crystal & symmetry & system & theory & remark & result \\
\hline
CoAgCu4 & P4mm & (110) surface, 5.5 Å film & r2SCAN+rVV10 & - & electronic density of states near the Fermi level (within about 0.2 eV) 0.385 states/eV per atom; largest local spin magnetic moment μ_spin 1.997 μB \\
NbVMo8Si6 & C2 & - & r2SCAN+SOC & - & electronic density of states near the Fermi level (within about 0.4 eV) 0.599 states/eV per atom \\
TiNbC & R3m & - & SevenNet-l3i5 (machine-learned potential) & - & Hill-averaged shear modulus G_H 57.49 GPa; Young's modulus (Voigt–Reuss–Hill average) 150.8 GPa; second-order elastic constant C11 245.7 GPa; second-order elastic constant C12 92.64 GPa; second-order elastic constant C13 82.87 GPa; second-order elastic constant C33 200.2 GPa \\
4H-GeC & P63mc & neutral Ge vacancy (site 2 of 2), 32-atom cell & DFT (PBEsol) & doubtful & total spin magnetic moment of the cell 0.438 μB; largest local spin magnetic moment μ_spin 0.241 μB \\
CsMo3S3 & P63/m & (0001) surface, 6.6 Å film & r2SCAN meta-GGA & - & work function φ 3.93 eV \\
SrAuSbSe3 & P21/m & (010) surface, 8.0 Å film & DFT (PBEsol) & - & CBM depth below vacuum 4.06 eV \\
LaSnBi2 & P4/mmm & - & r2SCAN+SOC & - & electronic density of states near the Fermi level (within about 0.4 eV) 0.628 states/eV per atom \\
Mn2FeCo (11-20) & R3m & 7.3 Å film & DFT (PBEsol) & doubtful & largest local spin magnetic moment μ_spin 3.366 μB \\
NaOsO3 & Pnma & - & r2SCAN+rVV10 & - & electronic density of states near the Fermi level (within about 0.4 eV) 0.606 states/eV per atom \\
Zr2AuAl2 & P4/mbm & - & PET-OMat-S (machine-learned potential) & - & B_0 110 GPa \\
BaCa3Pd & I4mm & - & r2SCAN meta-GGA & - & length of lattice vector a 5.804 Å; unit-cell parameter c 11.84 Å \\
LaYIr2P2O2 & P4mm & Se substituting for P (site 1 of 2), 1 in 8 & vdW-DF-cx & - & electronic density of states near the Fermi level (within about 0.4 eV) 0.250 states/eV per atom \\